First-principles data

formula  symmetry  case  functional  remark  result
monoclinic HfO2  P21/c  P on O's site, on the O site with 3 Hf neighbours at a mean 2.08 Å, net spin 0 μB at charge +1 and 1 μB at charge 0  DD-r²SCAN  it has rearranged away from the named sites; a lower electronic state was found; one charge is never the lowest (negative U); other motions may carry the capture; the carrier changes its orbital on the way; the host also self-traps holes; such barriers missed their lab check, and real ones can be far lower  Marcus capture barrier (hole capture at charge 0) 0.47 eV
low quartz (silica)  -  interstitial iridium atom (Ir_{i}), net magnetization 0 μB (q = -1), 1 μB (q = -2), metastable geometry for q = -2  r2SCAN meta-GGA  one vibration describes it poorly; one charge would lose its carrier to a band; from an extrapolated curve; such barriers missed their lab check, and real ones can be far lower  Marcus capture barrier (electron capture at charge -1) 0.67 eV
β-Si3N4  P63/m  Cd on Si's site, net spin 1 μB at charge +1 and 2 μB at charge 0  r2SCAN meta-GGA  the spin is unsure; a lower electronic state was found; one vibration describes it poorly; the carrier changes its orbital on the way; one charge would lose its carrier to a band; from an extrapolated curve; such barriers missed their lab check, and real ones can be far lower  Marcus capture barrier (electron capture at charge +1) 0.05 eV; classical capture barrier from the configuration-coordinate curves (hole capture at charge 0) 1.32 eV; Marcus capture barrier (hole capture at charge 0) 1.53 eV
diamond cubic Si  Fd-3m  Sb on Si's site next to interstitial Cl, net spin 1 μB at charge +1 and 0 μB at charge 0, in a metastable form at charge +1  HSE06 hybrid DFT  it has rearranged away from the named sites; one charge is never the lowest (negative U); the pair isn't bound at some charges; such barriers missed their lab check, and real ones can be far lower  Marcus capture barrier (electron capture at charge +1) 0.48 eV; Marcus capture barrier (hole capture at charge 0) 0.14 eV
α-gallium nitride  -  interstitial molybdenum atom (Mo_{i}), total spin moment of 2 μB in the +2 charge state and 1 μB in the +1 charge state  HSE06 hybrid DFT  the carrier changes its orbital on the way; such barriers missed their lab check, and real ones can be far lower  Marcus capture barrier (electron capture at charge +2) 0.01 eV; Marcus capture barrier (hole capture at charge +1) 1.18 eV
4H-silicon carbide  -  mercury replacing silicon (Hg_{Si}), hexagonal Si site, spin moment 2 μB in charge state 0 and 1 μB in charge state -1  HISS  such barriers missed their lab check, and real ones can be far lower  Marcus capture barrier (hole capture at charge -1) 0.66 eV